Computed values

compound	space group	functional	result
TaMnSb	F-43m, cubic	r²SCAN	maximum local moment m_max 1.77 Bohr magnetons; magnetization 0.21 T; spin polarization ratio at the Fermi energy (absolute value) 100 %; min(E_non-FM) − EFM 57 meV per magnetic atom
Ag2BaTe2	Pnma, orthorhombic	r²SCAN	density ρ 6.65 g/cm3; energy relative to competing phases -25 meV atom⁻¹; cohesive energy Ec 3.39 eV/atom
Ba3GeTc2O9	P4/mmm, tetragonal	r²SCAN	maximum local moment m_max 1.47 Bohr magnetons; magnetization 0.00 T; spin polarization ratio at the Fermi energy (absolute value) 0.0 %; min(E_non-FM) − EFM -393 meV per magnetic atom
RbZn2GaAs3	P42/mmc, tetragonal	r2SCAN+rVV10	density ρ 5.03 g/cm3; energy relative to competing phases 30 meV atom⁻¹; cohesive energy Ec 2.76 eV/atom; total DOS at the Fermi energy 0.20 per eV per atom